Simulation summary

With DD-PBE0 on HSE06 geometries, we obtain for Mn on Ga's site next to a vacancy of N in wurtzite GaN [P63mc] (charge +3, spin 2, about Cs symmetry, nucleus: Mn with 3 N at 1.88 to 1.91 Å, part of the defect and with the most spin) (remark: not checked against measurements) a nuclear quadrupole coupling constant of ⁵⁵Mn of -108 MHz.